Computed values

* indium gallium aluminum nitride (In2GaAl2N5) in I-4m2, #119, neutral Al vacancy, 50-atom cell: DD-RSH-CAM calculated max. energy gap near EF 1.091 eV, calculated ε(lowest unoccupied) − ε(highest occupied) 1.091 eV, total spin magnetic moment of the cell 3 μB, maximum site-projected spin moment 0.658 μB
* Hf-Ir-Sn compound HfIrSn, (110) thin film, about 9 Å thick, with Pt for the outermost Ir: DFT-LDA work function 4.61 eV
* barium strontium calcium oxide (Ba4SrCaO6) in C2/m, #12: TPSS (remark: doubtful: it includes the strain energy of another functional's geometry) ΔEf -2.65 eV atom⁻¹
* SrPdSi in P213: PET-OMat-S (machine-learned potential) ΔEf -0.72 eV atom⁻¹
* erbium tin germanide (ErSnGe) in Cmcm, #63, (001) slab, 4.0 Å film: r2SCAN meta-GGA calculated band gap 0.00 eV
* Ti-Nb-Co compound Ti5NbCo6 in C2/m, #12, Ir dopant on a Co site (next to 5 Co, 2 Nb and 6 Ti), 1 in 12: PET-OMat-S (machine-learned potential) substitutional energy -0.92 eV
* hafnium gallium nitride (Hf3GaN) in Cmcm, #63, (110) slab, 9.5 Å film: HISS average DOS within approximately ±0.2 eV of the Fermi level 0.490 states/eV per atom
* LaCuO3 in Ama2, (010) surface, 6.3 Å film: GGA-PBEsol IP 4.73 eV
* Fe-Co-Ni compound FeCo4Ni3 in R3m, #160, (11-20) slab, 3.7 Å film: r2SCAN meta-GGA surface energy 2.49 J m⁻²
* Ti-Ta compound TiTa8 in I4/mmm, #139, (110) slab, 13.9 Å film: r2SCAN meta-GGA average DOS within approximately ±0.2 eV of the Fermi level 1.327 states/eV per atom
* strontium iron phosphide (SrFe2P4) in I4/mmm, #139: PBEsol+DMFT long-time d-shell moment in the paramagnet (maximum over sites) 0.200 μB, largest unscreened (instantaneous) d-shell local moment 1.654 μB
* Sr-Ir-Zn-Ga compound SrIrZnGa in R3m, #160, neutral Sr vacancy, 32-atom cell: HSE06 hybrid DFT average DOS within approximately ±0.4 eV of the Fermi level 0.394 states/eV per atom